With ωB97M-V with measured sublimation enthalpies and rev-vdW-DF2's formation energy of the solid, we obtain for the formation of solid NiSi from gaseous Ni(PF3)4 and SiH2Cl2 with release of 4 PF3(g) and 2 HCl(g) (remark: this method missed its lab check) an enthalpy of reaction at 298 K of 1.44 eV.

Calculations on the reaction Ta(CH3)2Cl* → Ta(CH3)Cl* + CH3* on Al-terminated Al3Ta(110) with optB88-vdW//rev-vdW-DF2 (remark: the same calculation in rev-vdW-DF2 missed its lab check; the saddle is mainly another motion than the bond's breaking) yield an activation energy from the adsorbed reactant of 0.52 eV.

With PBEsol on rescaled r²SCAN geometries, we obtain for a freestanding 1.09-nm-diameter nanowire oriented along the [111] direction of AlPt (#198) (54-atom Al27Pt27 repeat unit) (remark: not checked against measurements; partly reconstructed from the ideal cut) an E − E_bulk per atom at 0 K of 0.725 eV atom⁻¹ and a surface excess energy based on nominal area at 0 K of 2.18 J m⁻².

With r²SCAN, we obtain for a (110)-oriented GaSb surface (#216) (19.5 Å slab model cleaved across an interlayer gap of 2.17 Å, relaxed with (1×1) periodicity, each face ending in Ga and Sb, Sb atom 2.46 Å deeper than the atom nearest the vacuum) an outward displacement from the ideal bulk position of -0.03 Å, an in-plane shift Δr∥ from the bulk lattice site of 0.02 Å, a Bader effective charge Q of -0.37 e and a nearest Sb–Ga separation of 2.621 Å.